According to PET-OMat-S (machine-learned potential), IrNi5 (space group No. 12) has a polycrystalline shear modulus in the Voigt-Reuss-Hill approximation of 95.40 GPa, a Young's modulus (Voigt–Reuss–Hill average) of 249.3 GPa, a VRH Poisson's ratio of 0.306, a polycrystalline longitudinal sound velocity of 5.407 km s⁻¹, a vt (polycrystal) of 2.856 km s⁻¹ and a Debye temperature from elastic constants of 421.2 K.